{"formula": "ZnO", "case": "nearest-neighbor Ag_Zn–F_O pair, charge 0, atom: Ag with 3 O at 2.23 Å and 1 F at 2.55 Å, part of the defect", "xc": "PBEsol ΔSCF on r2SCAN geometries", "remark": "such values missed their lab check, which had only other elements", "core-level Ag 3d binding-energy shift (relative to Ag on Zn's site at charge -1) [eV]": 0.77}